Simulation summary

| Crystal | Symmetry | System | Method | Remark | Result | experiment |
|---|---|---|---|---|---|---|
| Ta4Pt5Zn intermetallic | P4/mmm | (101) surface plane, 11.1 Å film | hybrid DFT (HSE06) | doubtful: it includes the strain energy of another functional's geometry | surface energy 2.69 J/m² | - |
| calcium gallium oxide Ca3GaO | Pm-3m | - | DFT (r2SCAN) | - | lattice constant a 4.774 Å | - |
| MgNi2Ga intermetallic | P4/mmm | - | r²SCAN+rVV10 | - | formation energy -0.28 eV per atom | - |
| MgAuSb | - | (110) film, about 11 Å thick (on the ordered crystal's own axes), with Zn for the outermost Mg | vdW-DF2 | - | work function 4.32 eV | - |
| magnesium cadmium oxide Mg3CdO4 | Pmn2_1 | Ga(Mg) center (site 1 of 2), 1 in 12 | DFT (r2SCAN) | - | lattice constant a 6.725 Å; lattice constant b 5.776 Å; lattice constant c 5.306 Å; mean distance from the doped site to its 4 nearest neighbours 1.877 Å; change in volume per atom 0.608 % | - |
| Ba2 Br2 C1 N2(010) slab | C2/m | 11.5 Å film | hybrid DFT (HSE06) | - | computed smallest direct gap 4.037 eV | - |
| zirconium vanadium nitride Zr2VN2 | C2/m | (100) surface plane, 9.0 Å film | DFT (r2SCAN) | - | work function 3.88 eV | - |
| HfTaAu | P4/nmm | (100) surface, 8.6 Å film | optB88-vdW | - | work function 4.07 eV | - |
| C2 Sb2 Ti3 V1(11-20) slab | P3m1 | 8.0 Å film | r²SCAN+SOC | doubtful: it includes the strain energy of another functional's geometry | surface energy 1.71 J/m² | - |
| B2 Ga2 P3 Sb1 | P1 | Si(P) center (site 2 of 6), 1 in 12 | DFT-LDA | doubtful: it includes the strain energy of another functional's geometry | substitution energy 0.91 eV | - |
| copper bismuth sulfide CuBi2S4 | C2/m | - | hybrid DFT (HSE06) | - | computed band gap 0.00 eV | - |
| YHfPt6 intermetallic | P4/mmm | - | DFT (r2SCAN) | - | lattice constant a 4.052 Å; lattice constant c 8.099 Å | - |
| strontium indium aluminum germanide SrInAlGe2 | P3m1 | (11-20) surface plane, 8.7 Å film | optB88-vdW | doubtful: the gap is so narrow that the bands may be crossed or inverted | computed band gap 0.11 eV | - |
| Cl2 F1 Rb1(010) slab | Cm | 6.9 Å film | HISS | doubtful: it includes the strain energy of another functional's geometry | surface energy 0.12 J/m² | - |
| Sc4Li2AlGa3 intermetallic | Amm2 | - | DFT (PBEsol) | - | formation energy -0.41 eV per atom | - |
| zinc-blende ZnSe | - | - | r²SCAN+SOC | - | computed widest gap near the Fermi level 1.748 eV; computed gap between filled and empty levels 1.748 eV | band gap 2.7 eV (zincblende, 298 K) |